First-principles data

At the rev-vdW-DF2 level, SnSrCO in No. 156 (remark: doubtful: the gap is so narrow that the bands may be inverted) shows an electron effective mass m* of 0.07 m_e.

According to DFT-LDA, Zn5SSe2Te2 in Imm2 (-2.4% uniaxial strain along [100]) has an electron effective mass m* of 0.08 m_e.

According to PW91, ordered Sn2Ge0.5Si0.5O4 in No. 156 (remark: doubtful) has an electron effective mass m* of 0.90 m_e.

At the PBE+D3(BJ) level, ScSbSe2Te in No. 160 shows an electron effective mass m* of 0.54 m_e.

At the r2SCAN meta-GGA level, GaCdS2Cl in No. 10 shows an electron effective mass m* of 0.23 m_e.

At the DFT-LDA level, Sn3S5Se in No. 156 (ε_biax = -2.25% in the (0001) plane) shows an electron effective mass m* of 0.31 m_e.

According to DFT (PBE), Nb2SrBa3O9 in No. 194 (under 2 GPa) (remark: doubtful) has an electron effective mass m* of 1.55 m_e.

At the DFT-LDA level, Zn6S3SeTe2 in No. 156 (remark: doubtful: the gap is so narrow that the bands may be inverted) shows an electron effective mass m* of 0.10 m_e.